1. orthorhombic ZnCo (space group Pmmn, #59), at the lattice parameters of PdZn: WC net magnetic moment 0.7 μB/atom